Calculated properties

r²SCAN gives Ga2Al3O8 (C2/m) (remark: without LO-TO splitting) a maximum zone-center phonon frequency (no LO-TO splitting) of 785 cm⁻¹.